- rhombohedral InN4Sc3 in #160, +2.4% biaxial strain in the (0001) plane: SevenNet-l3i5 (machine-learned potential) volume per atom 15.4 A^3/atom
- monoclinic PtTa2Te6 in #12, at 2 GPa: r²SCAN+D3(BJ) largest Te–ligand distance in the first coordination shell 2.854 angstrom, (V − V0)/V0 -4.348 %
- Fe3In4 in C2/m: DFT (PBEsol) shortest In–neighbor distance in the first coordination shell 2.594 angstrom, largest In–ligand distance in the first coordination shell 2.891 angstrom
- monoclinic Pt2Se5Te3Zr2 in #6, -1.6% uniaxial strain along [100]: rev-vdW-DF2 volume per atom 24.4 A^3/atom
- triclinic Ag2B2SSe3 in #1, P1 order with 42% unlike pairs: DFT (r2SCAN) volume per atom 18.2 A^3/atom
- triclinic AgAu5In4Sb4 in #2: DFT (r2SCAN) length of lattice vector a 6.862 angstrom, b-axis length 6.873 angstrom, c lattice constant 8.238 angstrom, mass per unit volume 10.02 g/cm^3, average nearest-neighbour interatomic distance 2.751 angstrom, shortest In–neighbor distance in the first coordination shell 2.770 angstrom
- YCo5 in P6/mmm, +1.5% uniaxial strain along [11-20]: PET-OMat-S (machine-learned potential) E(ε) − E(0) 1.235 meV atom⁻¹, uniaxial stress (+ tensile, − compressive) 1.878 GPa
- rhombohedral dipotassium monoxide (K2O) in #166: SCAN average electron effective mass 0.44 mₑ
- monoclinic HfO4Sn in #9: DFT (r2SCAN) calculated bandgap energy 4.45 eV
- tetragonal MoRh2TaTi2 in #99: DFT (r2SCAN) volume per atom 15.6 A^3/atom
- CsZnInCl6 in P312: optPBE-vdW modulus of rigidity (Hill average) 6.99 GPa, polycrystalline Young's modulus (Hill) 18.74 GPa, elastic stiffness constant C11 36.68 GPa, elastic stiffness constant C12 18.00 GPa, elastic stiffness constant C13 14.14 GPa
- tetragonal AgAu2Ba4CuO8 in #139: SOGGA (remark: doubtful: it includes the strain energy of another functional's geometry) formation enthalpy -1.52 eV per atom